Calculated properties

Task: estimate the LDA result for the (112̄0) surface of ordered PbS₀.₆Te₀.₄ [R3̄m] (4.3 Å slab).
Answer: ionization energy 5.04 eV

Q: What does GGA-PBEsol give for a thin film exposing the (110) face of WO₂ (approx. thickness 10 Å, Se instead of the outermost O)?
A: The average nearest-neighbor distance is 2.024 Å, the vertical distance between the top and bottom atoms is 11.58 Å and the distance from a substituent to the closest unsubstituted atom of the slab is 2.613 Å.

Task: estimate the GGA-PBEsol result for Sc substituting for Zr in Zr2Rh4AlPb [R-3m] (1 in 8).
Answer: a 4.475 Å, c-axis lattice parameter 22.70 Å, mean distance between the dopant and its 7 nearest neighbours 2.723 Å and relative change in volume per atom -0.516 %

Task: estimate the LDA result for the (110) surface of ordered Rb₀.₅Na₀.₅F [P4/mmm] (5.3 Å slab).
Answer: ionization energy 5.69 eV

Q: What does PBE+D3 give for Al₆As [R3̄m] (remark: doubtful: the average over energy may be far from the value at the Fermi level itself, and can even change the other way)?
A: The density of states within about 0.4 eV of the Fermi energy is 0.337 states/eV per atom.

Task: estimate the GGA-PBE result for cubic KBH₄ [F4̄3m] (remark: doubtful).
Answer: a 6.660 Å
Experiment gives it a = 6.729 Å (cubic).

Task: estimate the PBE+rVV10L result for a sheet of NbMoSe4 [Pmma] (1 layer) (remark: doubtful: it includes the strain energy of another functional's geometry).
Answer: formation enthalpy -0.67 eV per atom

Task: estimate the r²SCAN result for a neutral B-site vacancy (site 1 of 2) in ReRuB₄ [P6̄m2] (24-atom supercell, referenced to the pure elements).
Answer: defect formation energy 2.37 eV

Q: What does PBE+D3 give for the (110) surface of B2 RbBr (11.5 Å slab) (remark: doubtful: it includes the strain energy of another functional's geometry)?
A: The surface energy σ is 0.30 J m⁻².

Q: What does r²SCAN give for the (110) surface of BaThTe4 [C2/m] (5.7 Å film)?
A: The calculated minimum direct band gap is 1.437 eV.

Task: estimate the HSE06@PBE result for Ga2S2Te [I41md].
Answer: calculated largest gap near E_F 2.863 eV and calculated HOMO-LUMO gap 2.863 eV

Task: estimate the GGA-PBE result for a substitutional B impurity at the C site (next to 4 Hf, 1 Nb and 1 Ta) in HfTaNbC₃ [I4mm] (B doping level: 6.67%).
Answer: density of states within about 0.4 eV of the Fermi energy 0.323 states/eV per atom